DFT results

compound	theory	result
trigonal HfSe2(0001)/hexagonal BaAgSb(0001) junction	r²SCAN+rVV10	separation work 0.749 J/m^2; smallest cross-interface atomic separation 3.15 Å; dipole potential step across the interface 3.63 eV
L10 NbIr(110)/trigonal HfTe2(0001) junction, fit 2	r²SCAN+rVV10	separation work 1.52 J/m^2; smallest cross-interface atomic separation 2.57 Å; work function of NbIr minus that of HfTe2 -0.232 eV
Fm-3m SrSe(100) on F-43m DyNiSb(100)	r²SCAN+rVV10	separation work 1.47 J/m^2; smallest cross-interface atomic separation 2.65 Å; dipole potential step across the interface -1.46 eV
cubic Xe(100)/tetragonal K2PtCl4(001) junction	r²SCAN+rVV10	separation work 0.114 J/m^2; smallest cross-interface atomic separation 3.60 Å; dipole potential step across the interface 0.261 eV
rhombohedral KLuS2(0001)/tetragonal CuInS2(101) junction	r²SCAN+rVV10	separation work 0.295 J/m^2; smallest cross-interface atomic separation 3.05 Å; dipole potential step across the interface -2.99 eV
monoclinic Y2MoO6(100)/anti-PbCl2-type Cs2S(100) junction	r²SCAN+rVV10	separation work 0.701 J/m^2; smallest cross-interface atomic separation 2.75 Å; dipole potential step across the interface 2.01 eV
Pm-3m YbPd(110) on Pm-3m LaMg(110)	r²SCAN+rVV10	separation work 1.81 J/m^2; smallest cross-interface atomic separation 2.74 Å; work function of YbPd minus that of LaMg -0.0699 eV
tetragonal Ba3In2O6(001)/tetragonal AlInP2(100) [zincblende (110)] junction	r²SCAN+rVV10	separation work 0.666 J/m^2; smallest cross-interface atomic separation 1.79 Å; dipole potential step across the interface -1.93 eV